Computed values

In2AlN3 (P-3m1), at a pressure of 9 GPa by DD-r2SCANH -> computed min. direct gap 2.865 eV
Cu2Al (Cmmm) by SG4 -> V/N 12.3 Å³/atom
ScTiPt2 (P4/mmm) by DFT-HSE06 (remark: doubtful: it includes the strain energy of another functional's geometry) -> formation energy from the elements -1.15 eV/atom
HfTe (P-6m2) by DFT (LDA) -> V/N 22.1 Å³/atom